Within PBEsol ΔSCF on r2SCAN+rVV10 geometries, a surface W atom (bonded to 2 O and 10 W, and to Cl of the adsorbate; 1.1 Å below the adsorbate-free surface's top heavy atom; one of 2 alike) beside the adsorbed product of the step TiCl4 → TiCl3* + Cl* on O(2×1)/W(110) with threefold-hollow adsorption at θ_O = 0.5 (coverage = 0.88/nm2) (remark: its lab check passed, but had no case like this; the product may have lower forms) is found to have a BE(W 4f7/2) relative to the Fermi edge with single-line experimental calibration of 31.82 eV and a W 4f7/2 relative binding energy (substrate line set to zero) of 0.43 eV.